HSE06 predicts that Ca2ScRuO6 (calcium scandium ruthenium oxide) (space group Fm-3m, #225) (remark: not the ground state) has a total magnetic moment per atom of 0.30 μ_B/atom.
r2SCAN+rVV10 gives VZnBr4 (vanadium zinc bromide) (space group C2/m, #12) (at the lattice parameters of VCdBr4) a total magnetic moment per atom of 0.50 μ_B/atom.
AM05+U gives GdLaO2 (space group C2/m) a total magnetic moment per atom of 1.76 μ_B/atom.
optB88-vdW predicts that Sc2CoPd intermetallic (space group P4/mmm, #123) has a total magnetic moment per atom of 0.14 μ_B/atom.
TASK gives InGeCrF6 (space group P3, #143) (+1.5% uniaxial deformation along [11-20], cell otherwise fixed) a total magnetic moment per atom of 0.33 μ_B/atom.
LAK gives PbRuTeO6 (space group P312, #149) a total magnetic moment per atom of 0.22 μ_B/atom.
PBEsol predicts that Tm2In intermetallic (space group P63/mmc, #194) has a total magnetic moment per atom of 0.93 μ_B/atom.
PBEsol+SOC predicts that Co4Al3Si (space group P4/mmm) has a total magnetic moment per atom of 0.14 μ_B/atom.
PBEsol predicts that EuSc2O4I (space group P4/mmm, #123) has a total magnetic moment per atom of 0.75 μ_B/atom.
PBEsol gives RuCo2Ni2 intermetallic (space group R-3m, #166) ((0001) biaxial strain, ε = +1.6%) a total magnetic moment per atom of 0.85 μ_B/atom.
HSE06 gives CrCoNi2 intermetallic (space group P4/mmm, #123) (at the lattice parameters of CrCoPt2) a total magnetic moment per atom of 1.87 μ_B/atom.
r2SCAN+rVV10 gives CrSbF6 (space group R-3, #148) a total magnetic moment per atom of 0.38 μ_B/atom.